Within DD-PBE0 on HSE06 geometries, Ir at an interstitial site in diamond cubic elemental silicon in Fd-3m, No. 227 (charge 0, spin 1/2, about Cs symmetry, nucleus: Si with 4 Si at 2.35 to 2.36 Å, 8.12 Å from the atom with the most spin, mean of 2 alike) is found to have a site spin magnetisation (Voronoi-cell integration) of 0.011 electrons.

the gas-phase ion-pair formation e⁻ + PH2(NCO) → PH2⁺ + NCO⁻ + e⁻ was studied in r2SCAN-D4//ωB97X-D3(BJ) (remark: not checked against measurements), where its E_th (thermochemical, 0 K) equals 10.20 eV.

Within r2SCAN meta-GGA, an H atom (neighbours Ga at 1.58 Å (which has 3 O); nearest O at 2.71 and 2.82 Å) at an O vacancy holding two H (charge +1; as one H on metal and a hydroxyl; the missing O was bonded to 2 In and 1 Ga; nearest metals Ga at 1.9 Å, In at 2.4 Å, In at 2.5 Å, Zn at 3.2 Å and Zn at 3.7 Å) in amorphous In-Ga-Zn oxide (In:Ga:Zn = 5:1:6) (remark: not checked against measurements; a learned potential made the glass; this form is never the stable one in HSE06) is found to have an isotropic hyperfine coupling a_iso(¹H) of 37.3 MHz, a principal value of A(¹H) with the smallest magnitude of 31.9 MHz, a ¹H HFCC (intermediate-magnitude principal component) of 32.9 MHz and a largest-magnitude principal value of the ¹H hyperfine tensor of 46.9 MHz.

Mo at an interstitial site in sapphire (aluminum(III) oxide) was studied in DD-RSH-CAM (remark: a lower state may be missing; the carriers may be the host's own; a charge may not be stable; this method missed its lab check), where its maximum stable charge state, q_max equals 6 e.

Within ωB97M-V//ωB97X-D3(BJ), gaseous TiCl2(SMe) (name: dichloro(methanethiolato)titanium) (remark: not checked against measurements) is found to have an adiabatic ionization potential with rearrangement of the cation of 8.32 eV.

Within r2SCAN+rVV10, the ligand transfer F* + HCl → Cl* + HF, which hands Cl to a top Si atom (originally bonded to 3 O and 1 F) on α-cristobalite SiO2(101) with 4.9 F atoms per nm² (1.63 nm² cell) is found to have a Cl-Si separation at the saddle point (bond formed in the reaction) of 2.34 Å, a H-F separation at the saddle point (bond formed in the reaction) of 1.14 Å, a r(H-Cl) at the TS, bond broken of 1.55 Å, a r(F-Si) at the TS, bond broken of 1.86 Å and a lower limit of the imaginary vibrational frequency at the transition state of 468 cm⁻¹.

Within RPBE//rev-vdW-DF2, PF3 on Mo(110) (remark: the same calculation in rev-vdW-DF2 missed its lab check) is found to have an E_ad (negative = bound) of -0.92 eV and a reaction energy to form it from the gases HF, PH3 and H2 of -1.94 eV.

Within r2SCAN+rVV10, the reaction Mo(NMe2)4 → C8H23MoN4* + H* (by C-H scission; Mo(NMe2)4 = tetrakis(dimethylamido)molybdenum) on bare copper(111) (0.88 nm² cell) (remark: crowded by its periodic images) is found to have a d_TS(C–H) of the bond cleaved in the reaction of 1.58 Å, a TS imaginary frequency (lower bound) of 848 cm⁻¹ and a zero-point vibrational energy (ZPVE) correction to the transition-state energy vs separated reactants of -0.13 eV.

The reaction Si-N + HF → Si-F + H-N of one molecule with one Si-N bond in Si3N4 in the amorphous state (at one 1.63 Å bond picked for a low transition state, with the attacked Si bonded to 4 N, and the leaving N to 2 Si at an angle of 113° to the bond) was studied in r2SCAN+rVV10 (remark: this method missed its lab check on reaction energies; a learned potential made the glass; the molecule splits at another bond first; the attacked bond doesn't fully break), where its ΔE_rxn (vs. free molecule + empty glass, negative = favourable) equals -1.12 eV.

Within r2SCAN+rVV10, HBr adsorption on clean P4_2/mnm SnO2(110) (coverage 0.78 per nm², reacted: split into Br (on Sn) and H (on O), 1 Br-H bond opened) is found to have a summed Bader charge over the original adsorbate atoms of 0.09 e and an adsorption-induced vacuum level shift of -0.03 eV.

the gas-phase dissociation TiCl2(NH2) → TiCl2 + NH2 was studied in CCSD(T)//ωB97X-D3(BJ) (remark: not checked against measurements), where its bond dissociation energy (BDE) at 0 K equals 4.00 eV.

Within r2SCAN meta-GGA, a Ga atom (bonded to 5 O; 2.95 Å from the defect) at an O vacancy holding two H (charge 0; as two H on metals; the missing O was bonded to 1 In and 2 Ga; nearest metals Ga at 1.9 Å, Ga at 2.0 Å, In at 2.2 Å, In at 3.2 Å and Ga at 3.2 Å) in amorphous In-Ga oxide (In:Ga = 1:1) (remark: such values missed their lab check; a learned potential made the glass) is found to have a ⁷¹Ga C_Q of -11.4 MHz and an asymmetry parameter η of the electric field gradient tensor of 0.77.

Within HISS, interstitial H near the interface of nitrided SiO2 on 4H-SiC(11-20) (1.5 Å into the amorphous SiO2 from interface 2, bonded to 1 N at charge +1, bonded to 1 Si at charge -1) (remark: one site in one model; a metastable level in HSE06; the defect moves or rebonds away from this site; the same calculation in HSE06 missed its lab check) is found to have a defect level (0/-1) above E_V of 4H-SiC of 1.84 eV.

Within LAK with a full core hole on r2SCAN geometries, an O atom (neighbours In at 2.06 Å (which has 5 O), In at 2.16 Å (6 O), In at 2.19 Å (6 O), In at 2.32 Å (6 O)) in amorphous In-Ga-O with In:Ga = 3:1 (defect-free, quenched sample 2, 1 eV broadening, energy scale calibrated to ZnO's measured peak) (remark: such values missed their lab check; a learned potential made the glass) is found to have a X-ray absorption onset E_onset at the O K edge (0.25 Mb criterion) of 531.52 eV, a center of gravity of the O K-edge absorption from 528 to 548 eV of 538.60 eV, an O K-edge XAS peak position (1st of 3 peaks) of 533.4 eV, an absorption peak position E_peak at the O K edge (peak 2 of 3) of 538.0 eV and an energy of the 3rd of 3 peaks in the O K-edge XAS spectrum of 540.3 eV.

the gas-phase reaction SiMe(OMe)3 + HF → SiF(OMe)3 + CH4 was studied in CCSD(T)//PBE0-D3(BJ) (remark: not checked against measurements; the barrier from the reactants' complex may be much higher), where its ΔH^‡ at 298 K for one step, referenced to isolated reactants equals 144.0 kJ/mol.

An O atom (bonded to 1 In, 1 Ga and 1 Zn; 3.66 Å from the defect) (the lower in coupling of 2 such) at interstitial H (charge +1; as a hydroxyl; nearest metals Ga at 2.5 Å, Zn at 2.5 Å, Zn at 2.7 Å, Ga at 2.7 Å and Ga at 2.8 Å) in amorphous InGaZnO4 was studied in HSE06 on r2SCAN geometries (remark: such values missed their lab check; a learned potential made the glass; includes a lasting rearrangement of the glass), where its ¹⁷O quadrupole coupling constant (C_Q) equals 5.46 MHz.

Within ωB97X-D3(BJ), gaseous NbMe (name: methylniobium) is found to have a Hirshfeld charge on Nb of 0.25 e, a total Hirshfeld charge of the methyl group of -0.25 e, a Hirshfeld spin on Nb of 3.91 and a Hirshfeld spin population on the methyl ligand of 0.09.

the gas-phase reaction CH3CCCCH → CH2CCCCH + H was studied in a collision-limit estimate on ωB97M(2)//PBE0-D3(BJ) with Lindemann falloff (remark: not checked against measurements), where its log10 of the upper-bound first-order rate constant (s⁻¹) at 300 °C under 100 Pa of N2 equals -17.2.

An In atom (neighbours O at 2.01, 2.12, 2.17 and 2.59 Å; H at 1.69 Å; nearest metal Ga at 3.07 Å; 1.7 Å from the defect) at an O vacancy holding two H (charge 0; as two H on metals; the missing O was bonded to 2 In and 1 Ga; nearest metals In at 1.8 Å, Ga at 1.8 Å, In at 2.3 Å, Ga at 3.1 Å and Ga at 3.2 Å) in amorphous indium gallium zinc oxide with an atomic ratio of In:Ga:Zn = 1:3:2 was studied in LAK on r2SCAN geometries (remark: such values missed their lab check, which had only other elements; a learned potential made the glass), where its ¹¹⁵In quadrupolar coupling constant C_Q equals -469 MHz and its asymmetry parameter η of the electric field gradient tensor equals 0.21.

initially bare Ge(100), with buckled dimers (p(2×2)), after adsorbing 7.8 Br per nm² (1.28 nm² cell) was studied in HSE06//r2SCAN+rVV10 (remark: a rebuilt layer, which a real surface needn't reach; r2SCAN+rVV10 missed its lab check on level shifts), where its change in vacuum level on surface modification, aligned to the potential in the slab interior equals 1.21 eV.

Within r2SCAN-D4//PBE0-D3(BJ), the gas-phase reaction TiCpMe3 → TiCpMe2 + Me is found to have a bond-breaking enthalpy at 298 K of 236.3 kJ/mol.

A surface Ti atom (bonded to 5 N, and to N of the adsorbate; level with the adsorbate-free surface's top heavy atom; one of 3 alike) beside adsorbed atomic N on TiN(100) (clean surface) (coverage 0.86 per nm²) was studied in r2SCAN ΔSCF on r2SCAN+rVV10 geometries (remark: its lab check passed, but had no case like this; a bond of the surface opens), where its binding energy offset of the titanium 2p3/2 photoemission peak from the substrate's own peak equals 0.19 eV, its initial-state Ti 2p3/2 chemical shift referenced to the substrate signal equals 0.17 eV and its final-state contribution to the Ti 2p3/2 core-level shift relative to the substrate peak equals 0.02 eV.

Within a collision-limit estimate on r2SCAN-D4//PBE0-D3(BJ), the gas-phase reaction [V(SH)4]2 → 2 V(SH)4 (remark: not checked against measurements; a ground state's spin is unsure; at the collision or kT/h limit) is found to have a log10 of the upper limit to the high-pressure-limit rate constant (s⁻¹) at 300 °C of 13.1 and a log10 of the upper limit to the high-pressure-limit rate constant (s⁻¹) at 400 °C of 13.1.

an isolated pair of neutral Al and Cl atoms (lowest electronic state found, relative to the separate atoms) was studied in scalar-relativistic Hartree-Fock (remark: not checked against measurements), where its potential energy of interaction with the atoms 0.9 Å apart equals 93.38 eV, its potential energy of interaction with the atoms 1 Å apart equals 64.64 eV, its potential energy of interaction with the atoms 1.1 Å apart equals 43.78 eV, its potential energy of interaction with the atoms 1.2 Å apart equals 28.22 eV, its potential energy of interaction with the atoms 1.3 Å apart equals 17.02 eV and its potential energy of interaction with the atoms 1.4 Å apart equals 9.306 eV.

Within HSE06 on r2SCAN geometries, an In atom (neighbours O at 2.06, 2.12, 2.14 and 2.38 Å; nearest metal Zn at 2.93 Å; 1.84 Å from the defect) with the most spin in its sphere at an O vacancy (charge +1; the missing O was bonded to 3 In; nearest metals In at 1.8 Å, In at 2.3 Å, In at 3.4 Å, In at 3.6 Å and In at 3.7 Å) in amorphous In-Zn-O with In:Zn = 2:1 (remark: a learned potential made the glass; it may ionize in a larger cell; this form is never the stable one in HSE06) is found to have a s contribution to the local spin moment in the PAW sphere of 0.136 electrons, a spin-up minus spin-down p occupancy of the atom's PAW sphere of 0.075 electrons and a local d spin magnetization in the PAW sphere of 0.005 electrons.

An Y interstitial in intermetallic Al3Y in P6_3/mmc, No. 194 was studied in RPBE (remark: not checked against measurements), where its effective defect formation energy in the stoichiometric compound at 300 °C equals 4.66 eV.

A C atom (bonded to 3 H and Al; one of 2 alike) of intact adsorbed AlMe3 on bare MgO(100) (coverage 0.71 per nm²) was studied in r2SCAN ΔSCF on r2SCAN+rVV10 geometries (remark: its lab check passed, but had no case like this), where its C 1s binding energy (referenced to the vacuum level of the adsorbate-free surface, calibrated to one measured line) equals 287.81 eV.

H_i at the a-SiO2/a-InGaZnO4 interface (model no. 2) (0.9 Å into the amorphous SiO2 from interface 2, bonded to 1 O at charge +1, bonded to 1 Zn at charge -1) was studied in HSE06 hybrid DFT (remark: one site in one model; one charge is only metastable; its depth differs with its charge; this method missed its lab check; includes rebonding), where its ΔQ = (Σ m_i ΔR_i²)^½ between charge states +1 and 0 equals 12.7 amu^½ Å.

the gas-phase reaction MoOF4 + SiH4 → Mo(O)HF3 + SiH3F was studied in ωB97M(2)//PBE0-D3(BJ) (remark: not checked against measurements), where its 298 K reaction enthalpy equals -1.8 kJ/mol.

an isolated pair of neutral Ag and Os atoms (lowest electronic state found, positive if the Os end is positive) was studied in scalar-relativistic r2SCAN, where its electric dipole moment μ(r = 0.4 Å) equals -0.84 D, its electric dipole moment μ(r = 0.45 Å) equals 1.12 D, its electric dipole moment μ(r = 0.5 Å) equals -0.14 D, its electric dipole moment μ(r = 0.6 Å) equals 0.47 D, its electric dipole moment μ(r = 0.7 Å) equals 1.40 D and its electric dipole moment μ(r = 0.8 Å) equals 0.92 D.

A Ta atom (bonded to 6 N at 2.02 to 2.44 Å and 2 Ta at 2.72 to 2.76 Å; 2.0 Å into the electrode from the electrode's outer plane) in a stack of TaN–monoclinic HfO2–TaN junction with all three layers (001)-oriented was studied in LAK ΔSCF on r2SCAN geometries (remark: atoms' shifts narrowly missed their lab check; one small model of the interface; the stack has a lower, rebuilt form), where its Ta 4f chemical shift with respect to TaF5 vapour (solid's binding energy from the Fermi level, vapour's from the vacuum level) equals -12.12 eV and its E_B(Ta 4f) − mean E_B(Ta 4f, electrode interior) equals -0.25 eV.

Within ωB97M-V//ωB97X-D3(BJ), the CI + F channel of gas-phase CFI dissociation (remark: not checked against measurements) is found to have a bond dissociation energy (BDE) at 0 K of 5.04 eV.